Simulation summary

Q: What does hybrid DFT (HSE06) give for La₂BeGeO₆ [Fm3̄m, no. 225]?
A: The calculated least direct gap is 5.03 eV, the calculated band gap with spin-orbit coupling is 5.02 eV, the density is 7.16 g/cm³ and the energy above competing phases is 181 meV/atom.

Q: What does hybrid DFT (HSE06) give for HgGeS [Cmc2₁, no. 36]?
A: The calculated least direct gap is 0.49 eV.

Q: What does hybrid DFT (HSE06) give for Ge₃Si [P3m1, no. 156]?
A: The calculated least direct gap is 0.62 eV, the calculated band gap with spin-orbit coupling is 0.53 eV, the density is 4.61 g/cm³ and the energy above competing phases is 27 meV/atom.

Task: estimate the hybrid DFT (HSE06) result for GaAl₄P₅ [Cmc2₁, no. 36].
Answer: calculated least direct gap 2.54 eV and calculated band gap with spin-orbit coupling 2.49 eV

Q: What does hybrid DFT (HSE06) give for LiScTi₂O₆ [R3, no. 146]?
A: The calculated least direct gap is 5.28 eV.

Q: What does hybrid DFT (HSE06) give for ZnVN₂ [I4̄2d, no. 122]?
A: The calculated least direct gap is 1.33 eV.

Q: What does hybrid DFT (HSE06) give for In₄AsP₃ [P6₃mc, no. 186]?
A: The calculated least direct gap is 1.21 eV.

Q: What does hybrid DFT (HSE06) give for Ba₄Mg₂B₃C₉O₁₅N₉ [R3, no. 146]?
A: The calculated least direct gap is 5.84 eV, the calculated band gap with spin-orbit coupling is 5.82 eV, the density is 3.78 g/cm³ and the energy above competing phases is 26 meV/atom.

Task: estimate the hybrid DFT (HSE06) result for orthorhombic LaTaO₄.
Answer: calculated least direct gap 5.03 eV

Task: estimate the hybrid DFT (HSE06) result for MgHgS₂ [R3̄m, no. 166].
Answer: calculated least direct gap 3.12 eV, density 4.92 g/cm³ and energy above competing phases 59 meV/atom

Task: estimate the hybrid DFT (HSE06) result for K3LiSi4 [Pnma].
Answer: calculated least direct gap 2.03 eV

Task: estimate the hybrid DFT (HSE06) result for cubic BSb.
Answer: calculated least direct gap 3.58 eV, calculated band gap with spin-orbit coupling 1.11 eV, density 6.17 g/cm³ and energy above competing phases 300 meV/atom